DFT results

Crystal	Space group	Case	Theory	Remark	Result
parallel bilayer of GaSe-type GaTe in AbbA AbbA stacking	-	site letters run upward through the stack, cations lowercase and anions uppercase	r²SCAN+rVV10	not checked against measurements	total energy minus that of the AbbA BccB stacking sequence 81.28 meV per unit cell; vdW gap d_vdW (atomic plane to atomic plane) 4.325 Å
N on O's site near the interface of amorphous HfO2 on amorphous InGa3Zn2O8	-	1.1 Å into the amorphous HfO2 from interface 1, at a site bonded to 3 Hf	HSE06	one site in one model	integrated spin density in charge state -1 0.00 Bohr magnetons; shortest interatomic distance from the N atom to a bonded neighbour, Hf, charge state -1 2.011 Å; q_IAO(N), charge state -1 -0.92 e
shorted FeCAP made of (001)-oriented Pca21 HfO2 and W(110) electrodes	-	8 cation planes thick, bcc W strained to fit the film, abrupt single-domain model, polarization counted from cubic fluorite, with 1/2 O removed for each outermost cation at its top interface, polarized away from the top interface	PBEsol with a finer k-mesh on r²SCAN+rVV10 geometries	not checked against measurements; includes any change in the interface's reconstruction	uncorrected oxygen removal energy at the stoichiometric interface with respect to O2 at 0 K 4.20 eV per O removed
a single V adatom on 4H-SiC(0001), with one H on each top Si atom	-	-	transition-state theory on HSE06//r²SCAN+rVV10 with r²SCAN+rVV10's prefactor	the same calculation in r2SCAN+rVV10 missed its lab check on barriers; only a scale, as the barrier is under 3 kT	per-path rate constant for hopping in the lowest-barrier direction at 250 °C 5.2e+11 s⁻¹; per-path rate constant for hopping in the lowest-barrier direction at 400 °C 9.1e+11 s⁻¹
aqueous cleavage of the Si-O bond of Si(OH)3-OC(O)CH3 (a cluster model of deposited SiO2) by water (helped by H3PO4)	-	plus 3 explicit H2O, etchant conc. 1 M, proceeding associatively	r²SCAN-D4/SMD//B3LYP-D4	this method missed its lab check; the change with temperature is unreliable	per-bond log10 TST rate (rate in s⁻¹) for 1 M etchant at T = 80 °C 5.7; per-bond log10 TST rate (rate in s⁻¹) for 1 M etchant at T = 160 °C 4.9
zirconium diboride	P6/mmm	Au_i	RPBE on r²SCAN geometries	not checked against measurements; may not be converged with the cell's size; it pushes an atom of B off its site	E_sol(Au) vs. bulk Au 8.72 eV
InP(110) surface without adsorbates	-	recoil ejection of In from the surface, In held by 3 In-P bonds to the surface, 0.64 Å below the outermost atom, knocked at 25° to the outward normal with a random open azimuth, 6.631 eV recoil, single trajectory, 1.47 nm² slab cell, 0 K	r²SCAN molecular dynamics	-	pull-back force on In at 162.27 fs 0.83 eV/Å; pull-back force on In at 199.83 fs 0.83 eV/Å; pull-back force on In at 245.75 fs 0.32 eV/Å
niobium disilicide	P6_222	free-standing [2-1-10] nanowire (d = 0.59 nm), modeled as a periodic Nb3Si6 cell of 9 atoms	PBEsol on rescaled r²SCAN geometries	not checked against measurements; partly reconstructed from the ideal cut	E − E_bulk per atom at 0 K 1.419 eV atom⁻¹; excess energy normalized by the nominal surface area at 0 K 2.31 J m-2
amorphous SiCN:H dielectric whose H atomic fraction is 21% (represented by Si46N32C26H28)	-	reaction Si-H + HCl → Si-Cl + H2 of one molecule with one Si-H bond, lowest obtained in a survey of bonds of the same type	rev-vdW-DF2 on r²SCAN+rVV10 geometries	barely checked against measurements; the glass is a bond-switching model; this glass's gap and easiest reactions may be those of defects; probably about 0.2 eV too low, to judge by coupled cluster on molecules	saddle-point energy (isolated molecule + pristine glass taken as zero) 0.70 eV
the aqueous cleavage of the Si-N bond of Si(NH2)F2-N(SiH3)2 (a cluster model of silicon nitride) by F⁻ with NH4⁺	-	3 further explicit waters, etchant at 1 mol/L, its parts already together, associative path	ωB97M-V/C-PCM//B3LYP-D4	this method missed its lab check; the vibrations don't confirm a saddle	relative Gibbs energy of TS1 (Si-F formation, 25 °C, separated reactants taken as zero) 42.1 kJ/mol
Ba-deficient perovskite BaZrO3 with 1 Ba-site vacancy and 2 Ba-site Y per 8 f.u.	-	minimum-energy arrangement among those tried, cell and ions relaxed to zero stress, Pmm2	r²SCAN+rVV10	not checked against measurements	effective number of neighbours coordinating barium 10.0; maximum barium offset with respect to its site in the ideal structure 0.19 Å; average bond length d_av of Zr 2.101 Å; length of the shortest bond to any zirconium atom 2.032 Å; effective number of neighbours coordinating zirconium 5.9; maximum zirconium offset with respect to its site in the ideal structure 0.10 Å
a-In-Zn-O (cation ratio In:Zn = 1:5)	-	O atom (bonded to 1 In and 3 Zn at 1.95 to 2.18 Å), pristine structure from quench run 4	r²SCAN	such values missed their lab check; a learned potential made the glass	¹⁷O quadrupolar coupling constant C_Q 0.46 MHz; η_Q 0.60
H interstitial in low-density amorphous InGaZnO4 (4.75 g/cm³)	-	168-atom supercell, sample 7	r²SCAN + transition-state theory	a learned potential made the glass; the activation energy is too high, to judge by measurements	log₁₀ D_q (cm² s⁻¹), q = +1, at 100 °C -18.3; log₁₀ D_q (cm² s⁻¹), q = +1, at 200 °C -14.9; log₁₀ D_q (cm² s⁻¹), q = +1, at 300 °C -12.6; log₁₀ D_q (cm² s⁻¹), q = +1, at 400 °C -11.1
amorphous In-Ga-Zn-O (In:Ga:Zn = 1:1:2)	-	O atom (bonded to 1 In and 2 Ga at 1.84 to 2.11 Å), pristine structure from quench run 7	r²SCAN	such values missed their lab check; a learned potential made the glass	¹⁷O quadrupolar coupling constant C_Q 5.92 MHz; η_Q 0.36
Cl-substituted α-Ga2O3 (R-3c, 1.04% Cl on the O site, 6.5×10²⁰ cm⁻³)	-	regularly spaced neutral dopants, constrained to the pristine r2SCAN cell, no SO coupling	LAK on r²SCAN geometries	not checked against measurements	rms electron–defect scattering matrix element of the dopant multiplied by supercell volume Ω, for q = 0.59 Å⁻¹ at 1.04 eV from the conduction band edge 28 eV Å³
a-Ga-Zn-O (cation ratio Ga:Zn = 1:2)	-	metal with a share of the trapped electrons at an O vacancy holding one H (charge -1; with two electrons trapped on metals)	LAK ΔSCF on r²SCAN geometries	not checked against measurements; a learned potential made the glass; some sites may ionize in a larger cell; some sites include a lasting rearrangement of the glass; most sites are probably less stable than at charge +1	Ga 2p binding energy shift scatter (1σ, 18 sites where the selected atom is Ga) 0.34 eV; Zn 2p binding energy shift scatter (1σ, 25 sites where the selected atom is Zn) 0.34 eV